First-principles data

When F on C's site in 4H-SiC in P63mc (4H polytype, hexagonal (h) C site, neutral, 1 unpaired electron, F relaxed off the site) is calculated with PBEsol (remark: from a small supercell, whose images affect the defect strongly), the closest F···Si contact distance among Si atoms adjacent to F or to its site before relaxation is 1.72 Å, the interatomic distance from F to its 2nd nearest Si among the neighbours of F and of its original site is 2.05 Å and the F–Si distance (3rd to 4th nearest Si among the neighbors of F and of its initial site) is 2.46 Å.